According to r²SCAN+rVV10 on rev-vdW-DF2 geometries, an ordered monolayer of the thiol C11H22S (R-SH → RS* + ½ H2, R = undec-10-enyl) on (0001) face of bare cobalt (4.76 molecules/nm², 1 per cell) (remark: this kind of calculation missed its lab check; such changes were mostly too negative) has an overlayer-induced change in work function ΔW of -1.53 eV. According to BEEF-vdW on rev-vdW-DF2 geometries, an ordered monolayer of the carboxylic acid C13H23F3O2 (R-COOH → RCOO* + ½ H2, R = 12,12,12-trifluorododecyl) on (111) face of bare aluminum (4.84 molecules/nm², 1 per cell) (remark: this kind of calculation missed its lab check; such changes were mostly too negative; a thicker slab binds a little more weakly) has an overlayer-induced change in work function ΔW of 0.00 eV. At the rev-vdW-DF2 level, an ordered monolayer of the amine C6H7N (R-NH2 → RNH2*, R = phenyl) on (111) face of bare rhodium (4.6 molecules/nm², 2 per cell) (remark: this kind of calculation missed its lab check; such changes were mostly too negative; not every molecule is bonded to the surface) shows an overlayer-induced change in work function ΔW of -1.87 eV. According to r²SCAN+rVV10 on rev-vdW-DF2 geometries, an ordered monolayer of the amine C6H7N (R-NH2 → RNH2*, R = phenyl) on unpassivated (110) face of rutile-structured GeO₂ (2.8 molecules/nm², 1 per cell) (remark: this kind of calculation missed its lab check; sensitive to the slab's thickness; such changes were mostly too negative) has a Φ_coated − Φ_uncoated (step in E_vac at zero band bending) of -2.35 eV. According to BEEF-vdW on rev-vdW-DF2 geometries, an ordered monolayer of the phosphonic acid C11H23O3P (R-PO(OH)2 → RPO3H* + H*, R = undec-10-enyl, H* on a surface anion) on unpassivated (110) face of rutile-structured TiO₂ (5.23 molecules/nm², 2 per cell) (remark: this kind of calculation missed its lab check; sensitive to the slab's thickness; such changes were mostly too negative; not every molecule is bonded to the surface; protons moved, so the layer isn't quite the equation's product) has a Φ_coated − Φ_uncoated (step in E_vac at zero band bending) of -1.10 eV. At the rev-vdW-DF2 level, an ordered monolayer of the carboxylic acid C5H10O2 (R-COOH → RCOO* + H*, R = butyl, H* on a surface anion) on unpassivated (110) face of rutile-structured SnO₂ (2.33 molecules/nm², 1 per cell) (remark: this kind of calculation missed its lab check; sensitive to the slab's thickness; such changes were mostly too negative) shows a Φ_coated − Φ_uncoated (step in E_vac at zero band bending) of -1.92 eV. At the rev-vdW-DF2 level, an ordered monolayer of the alcohol C10H5F17O (R-OH → RO* + H*, R = 1H,1H,2H,2H-perfluorodecyl, H* on a surface anion) on bare hexagonal La₂O₃(0001) (3.74 molecules/nm², 2 per cell) (remark: this kind of calculation missed its lab check; such changes were mostly too negative; includes a rearrangement of the surface) shows a Φ_coated − Φ_uncoated (step in E_vac at zero band bending) of 0.58 eV. According to optB88-vdW on rev-vdW-DF2 geometries, an ordered monolayer of the amine C12H27N (R-NH2 → RNH2*, R = dodecyl) on clean RuAl(110) surface (5.32 molecules/nm², 2 per cell) (remark: this kind of calculation missed its lab check; r2SCAN+rVV10's magnetism here may be an artefact; such changes were mostly too negative; noisy by about 0.05 eV; its size may be too small, as electrons may leak into the layer) has an overlayer-induced change in work function ΔW of -3.17 eV. According to rev-vdW-DF2, an ordered monolayer of the alcohol C8H18O (R-OH → RO* + H*, R = octyl, H* on a surface anion) on clean AlN(101̄0) surface (3.24 molecules/nm², 1 per cell) (remark: this kind of calculation missed its lab check; such changes were mostly too negative) has a Φ_coated − Φ_uncoated (step in E_vac at zero band bending) of 0.08 eV. At the rev-vdW-DF2 level, an ordered monolayer of the amine C4H11N (R-NH2 → RNH2*, R = butyl) on bare tetragonal W2N(001), of the β-Mo2N type (3.64 molecules per nm², 2 per cell) (remark: this kind of calculation missed its lab check; such changes were mostly too negative) shows an overlayer-induced change in work function ΔW of -2.05 eV. At the BEEF-vdW on rev-vdW-DF2 geometries level, an ordered monolayer of the thiol C10H5F17S (R-SH → RS* + H*, R = 1H,1H,2H,2H-perfluorodecyl, H* on a surface anion) on pristine α-Al₂O₃(11̄02) (2.05 molecules/nm², 1 per cell) (remark: this kind of calculation missed its lab check; such changes were mostly too negative) shows a Φ_coated − Φ_uncoated (step in E_vac at zero band bending) of 0.07 eV. At the BEEF-vdW on rev-vdW-DF2 geometries level, an ordered monolayer of the carboxylic acid C9H18O2 (R-COOH → RCOO* + ½ H2, R = octyl) on bare (0001) surface of θ-TaN ending in an Ta layer (3.84 molecules/nm², 2 per cell) (remark: this kind of calculation missed its lab check; such changes were mostly too negative; a carboxylate has bent over, and binds through its carbon too) shows an overlayer-induced change in work function ΔW of -2.26 eV. At the optB88-vdW on rev-vdW-DF2 geometries level, an ordered monolayer of the alkene C10H20 (Si-H* + R-CH=CH2 → Si-CH2CH2R*, R = octyl) on H/Si(110) (1 ML, on-top sites) (3.19 molecules/nm², 2 per cell) (remark: this kind of calculation missed its lab check; such changes were mostly too negative) shows a Φ_coated − Φ_uncoated (step in E_vac at zero band bending) of -0.54 eV. According to rev-vdW-DF2, an ordered monolayer of the phosphonic acid C11H26NO3P (R-PO(OH)2 → RPO3H* + ½ H2, R = 11-aminoundecyl) on (111) face of bare platinum (3.75 molecules/nm², 1 per cell) (remark: this kind of calculation missed its lab check; such changes were mostly too negative) has an overlayer-induced change in work function ΔW of -2.40 eV. According to r²SCAN+rVV10 on rev-vdW-DF2 geometries, an ordered monolayer of the silanetriol C11H24O3Si (O-H* + R-Si(OH)3 → O-Si(OH)2R* + H2O, R = undec-10-enyl) on 4H-SiC(0001) slab whose top Si atoms each carry one OH (3.49 molecules/nm², 2 per cell) (remark: this kind of calculation missed its lab check; on the hexagonally stacked one of this polytype's two terraces; such changes were mostly too negative; the silanes aren't cross-linked; the uncoated slab has two close forms, which differ in work function) has a Φ_coated − Φ_uncoated (step in E_vac at zero band bending) of 1.07 eV. At the r²SCAN+rVV10 on rev-vdW-DF2 geometries level, an ordered monolayer of the carboxylic acid C11H5F17O2 (R-COOH → RCOO* + ½ H2, R = 1H,1H,2H,2H-perfluorodecyl) on (110) face of bare niobium (3.72 molecules/nm², 2 per cell) (remark: this kind of calculation missed its lab check; such changes were mostly too negative; a carboxylate has bent over, and binds through its carbon too) shows an overlayer-induced change in work function ΔW of 0.93 eV. According to BEEF-vdW on rev-vdW-DF2 geometries, an ordered monolayer of the amine C6H7N (R-NH2 → RNH2*, R = phenyl) on bare Ru(10-10) (3.49 molecules per nm², 2 per cell) (remark: this kind of calculation missed its lab check; such changes were mostly too negative; a ring has leant over, and binds through its carbons) has an overlayer-induced change in work function ΔW of -1.89 eV. At the BEEF-vdW on rev-vdW-DF2 geometries level, an ordered monolayer of the alcohol C12H26O (R-OH → RO* + H*, R = dodecyl, H* on a surface anion) on bare tetragonal SrTiO3(001), SrO-ended (4.95 molecules/nm², 3 per cell) (remark: this kind of calculation missed its lab check; such changes were mostly too negative) shows a Φ_coated − Φ_uncoated (step in E_vac at zero band bending) of 1.88 eV. According to BEEF-vdW on rev-vdW-DF2 geometries, an ordered monolayer of the sulfonic acid C8H18O3S (R-SO3H → RSO3* + H*, R = octyl, H* on a surface anion) on clean RuO₂(110) surface (3.4 molecules/nm², 2 per cell) (remark: this kind of calculation missed its lab check; r2SCAN+rVV10's magnetism here may be an artefact; such changes were mostly too negative; without spin, though the layer may be magnetic) has an overlayer-induced change in work function ΔW of 0.00 eV. At the optB88-vdW on rev-vdW-DF2 geometries level, an ordered monolayer of the carboxylic acid C9H18O2 (R-COOH → RCOO* + ½ H2, R = octyl) on clean TiC(100) surface (4.29 molecules/nm², 2 per cell) (remark: this kind of calculation missed its lab check; such changes were mostly too negative; noisy by about 0.05 eV) shows an overlayer-induced change in work function ΔW of -0.47 eV. At the rev-vdW-DF2 level, an ordered monolayer of the phosphonic acid C18H39O3P (R-PO(OH)2 → RPO3* + H2, R = octadecyl) on (111) face of bare silver (4.63 molecules/nm², 1 per cell) (remark: this kind of calculation missed its lab check; such changes were mostly too negative) shows an overlayer-induced change in work function ΔW of 0.43 eV. According to r²SCAN+rVV10 on rev-vdW-DF2 geometries, an ordered monolayer of the phosphonic acid C18H39O3P (R-PO(OH)2 → RPO3H* + ½ H2, R = octadecyl) on bare Pd(111) (4.36 molecules per nm², 2 per cell) (remark: this kind of calculation missed its lab check; r2SCAN+rVV10's magnetism here may be an artefact; such changes were mostly too negative; without spin, though the layer may be magnetic) has an overlayer-induced change in work function ΔW of -1.44 eV. According to optB88-vdW on rev-vdW-DF2 geometries, an ordered monolayer of the alcohol C10H5F17O (R-OH → RO* + H*, R = 1H,1H,2H,2H-perfluorodecyl, H* on a surface anion) on bare wurtzite ZnO(10-10) (2.39 molecules per nm², 2 per cell) (remark: this kind of calculation missed its lab check; such changes were mostly too negative; protons moved, so the layer isn't quite the equation's product) has a Φ_coated − Φ_uncoated (step in E_vac at zero band bending) of 0.02 eV. At the BEEF-vdW on rev-vdW-DF2 geometries level, an ordered monolayer of the phosphonic acid C12H11O3P (R-PO(OH)2 → RPO3H* + ½ H2, R = biphenyl-4-yl) on bare Ni(111) (3.21 molecules per nm², 1 per cell) (remark: this kind of calculation missed its lab check; such changes were mostly too negative) shows an overlayer-induced change in work function ΔW of -1.07 eV. At the optB88-vdW on rev-vdW-DF2 geometries level, an ordered monolayer of the phosphonic acid C11H25O4P (R-PO(OH)2 → RPO3H* + H*, R = 11-hydroxyundecyl, H* on a surface anion) on bare GaN(10-10) (4.06 molecules per nm², 2 per cell) (remark: this kind of calculation missed its lab check; such changes were mostly too negative; protons moved, so the layer isn't quite the equation's product) shows a Φ_coated − Φ_uncoated (step in E_vac at zero band bending) of 1.43 eV. According to BEEF-vdW on rev-vdW-DF2 geometries, an ordered monolayer of the phosphonic acid C6H7O3P (R-PO(OH)2 → RPO3H* + ½ H2, R = phenyl) on (110) face of bare tantalum (4.35 molecules/nm², 2 per cell) (remark: this kind of calculation missed its lab check; such changes were mostly too negative; a ring has leant over, and binds through its carbons; a proton has passed between the heads, so the equation gives their average form) has an overlayer-induced change in work function ΔW of -1.12 eV. At the rev-vdW-DF2 level, an ordered monolayer of the phosphonic acid C18H39O3P (R-PO(OH)2 → RPO3* + H2, R = octadecyl) on (111) face of bare gold (4.58 molecules/nm², 1 per cell) (remark: this kind of calculation missed its lab check; such changes were mostly too negative; without the herringbone reconstruction) shows an overlayer-induced change in work function ΔW of -0.06 eV. At the rev-vdW-DF2 level, an ordered monolayer of the thiol C11H25NS (R-SH → RS* + H*, R = 11-aminoundecyl, H* on a surface anion) on bare monoclinic WO3(001) (3.69 molecules per nm², 2 per cell) (remark: this kind of calculation missed its lab check; such changes were mostly too negative; protons moved, so the layer isn't quite the equation's product) shows a Φ_coated − Φ_uncoated (step in E_vac at zero band bending) of -2.44 eV. According to optB88-vdW on rev-vdW-DF2 geometries, an ordered monolayer of the amine C18H39N (R-NH2 → RNH2*, R = octadecyl) on (111) face of bare iridium (5.24 molecules/nm², 1 per cell) (remark: this kind of calculation missed its lab check; such changes were mostly too negative; noisy by about 0.05 eV) has an overlayer-induced change in work function ΔW of -3.66 eV. According to rev-vdW-DF2, an ordered monolayer of the carboxylic acid C13H10O2 (R-COOH → RCOO* + ½ H2, R = biphenyl-4-yl) on (100) face of bare copper (4.51 molecules/nm², 2 per cell) (remark: this kind of calculation missed its lab check; such changes were mostly too negative) has an overlayer-induced change in work function ΔW of -1.45 eV. According to BEEF-vdW on rev-vdW-DF2 geometries, an ordered monolayer of the sulfonic acid C4H10O3S (R-SO3H → RSO3* + H*, R = butyl, H* on a surface anion) on unmodified ZrO₂(001) in the monoclinic phase (3.73 molecules/nm², 1 per cell) (remark: this kind of calculation missed its lab check; such changes were mostly too negative; the surface may rebuild to a lower form) has a Φ_coated − Φ_uncoated (step in E_vac at zero band bending) of -0.79 eV. At the optB88-vdW on rev-vdW-DF2 geometries level, an ordered monolayer of the phosphonic acid C11H26NO3P (R-PO(OH)2 → RPO3H* + ½ H2, R = 11-aminoundecyl) on clean TiN(100) surface (4.48 molecules/nm², 2 per cell) (remark: this kind of calculation missed its lab check; such changes were mostly too negative; noisy by about 0.05 eV) shows an overlayer-induced change in work function ΔW of 0.32 eV.